| formula | case | functional | remark | shortest Ta–Ta bond length [Å] | max. Ta-Ta bond distance [Å] | bond length between surface Ta and adsorbate C [Å] | bond length between surface Ta and adsorbate O [Å] |
|---|---|---|---|---|---|---|---|
| bare Ta(110) | surface Ta atom (bonded to 10 Ta, and to C and O of the adsorbate; 0.1 Å above the adsorbate-free surface's top heavy atom) beside intact adsorbed acetic acid, coverage 0.81 per nm² | r2SCAN+rVV10 | at best metastable, as a reacted form is lower | 2.83 | 3.39 | 2.24 | 2.39 |